Formula  Symmetry  measured  Theory  Remark  E_form [eV/atom]
Y2ScInN4  Cm  -  r2SCAN  -  -1.47
Hf2Nb3C2N3  Imm2  -  WC  doubtful: it includes the strain energy of another functional's geometry  -1.19
PbZrO3  P4mm  -  r2SCAN  -  -2.75
AlMn2Y2Sb  Amm2  -  SevenNet-l3i5 (machine-learned potential)  -  -0.36
BiLiS2  Amm2  -  PBEsol  -  -0.65
In2B2N3P  P3m1  -  PET-OMat-S (machine-learned potential)  -  0.03
Tl5Ni9B4  P6/mmm  -  PBE  -  0.00
CdF2  P42/mnm  CdF2 (Fm-3m): formation enthalpy = -164.9 kcal/mol (298 K)  r2SCAN  -  -2.44